Calculated properties

KMg4Sb3 (R-3m) by MACE-MPA-0+D3(BJ) (machine-learned potential) -> lowest optical phonon at the zone centre (negative if imaginary) 51.94 cm⁻¹
In4GaP3As2 (R3m), -1.5% uniaxial strain along [11-20] by GFN1-xTB (tight binding) -> volume 25.8 Å³/atom
RuCu2Al2 (Cm) by r2SCAN meta-GGA -> volume 13.0 Å³/atom
CsTaOBrF3 (P1) by HSE06+D3(BJ) (remark: doubtful) -> hole mass (harmonic mean over directions) 4.770 m_e